At the PET-OMAD-S (machine-learned potential) level, CrB [Cmcm] (+4.5% shear strain between [001] and [010]) shows a strain energy Es of 10.39 meV per atom and a shearing stress (τ) of 9.048 GPa. At the PET-MAD-S 1.6 (machine-learned potential) level, In₄AlP₄Sb [Imm2] (+3% biaxial strain parallel to (001), zero out-of-plane strain) shows a strain energy Es of 19.29 meV per atom and a half-trace of the in-plane stress tensor (compression negative) of 3.723 GPa. According to PET-OMat-S (machine-learned potential), stannite-type CZGeS (+3% uniaxial deformation along [001]) has a strain energy Es of 3.272 meV per atom and a uniaxial stress (+ tensile, − compressive) of 1.898 GPa. At the MACE-MPA-0 (machine-learned potential) level, CaCoNi₂Ga₄ [R3̄m] (-1.5% (101̄0) biaxial strain) shows a strain energy Es of 2.977 meV per atom and a half-trace of the in-plane stress tensor (compression negative) of -2.011 GPa. According to PET-OMAD-S (machine-learned potential), PbGe₂Si₅ [Pmm2] (+1.2% uniaxial deformation along [001]) has a strain energy Es of 0.692 meV per atom and a uniaxial stress (+ tensile, − compressive) of 0.853 GPa. At the BLYP level, Ti2PtNiSi2 [R3m] (+2.4% uniaxial strain along [11-20], other dimensions held) shows a strain energy Es of 6.433 meV per atom and a uniaxial stress (+ tensile, − compressive) of 5.364 GPa. At the MACE-MPA-0 (machine-learned potential) level, SrNiCuSi [P63mc] (-0.8% uniaxial strain along [11-20]) shows a strain energy Es of 0.559 meV per atom and a uniaxial stress (+ tensile, − compressive) of -1.151 GPa. According to EAM (force field), Fe3Ni2 [P4/mmm] (+1.6% uniaxial strain along [100]) has a strain energy Es of 0.955 meV per atom and a uniaxial stress (+ tensile, − compressive) of 1.745 GPa. According to PET-MAD-S 1.6 (machine-learned potential), Pb₄SnS₃Se₂ [I4/mmm] (uniaxial [110] strain of +2%, laterally clamped) has a strain energy Es of 3.746 meV per atom and a uniaxial stress (+ tensile, − compressive) of 2.128 GPa. At the r2SCAN level, Hg6S4SeTe [P3m1] (-2% uniaxial strain along [11-20]) shows a strain energy Es of 1.244 meV per atom and a uniaxial stress (+ tensile, − compressive) of -0.757 GPa. At the r2SCAN level, titanium orthosilicate [I4₁/a] (+4.5% uniaxial deformation along [110]) shows a strain energy Es of 16.96 meV per atom and a uniaxial stress (+ tensile, − compressive) of 13.49 GPa. At the r2SCAN+D3(BJ) level, Hf4TiS5Se5 [P3m1] (-1% biaxial strain in the (0001) plane) shows a strain energy Es of 2.389 meV per atom and a half-trace of the in-plane stress tensor (compression negative) of -1.672 GPa.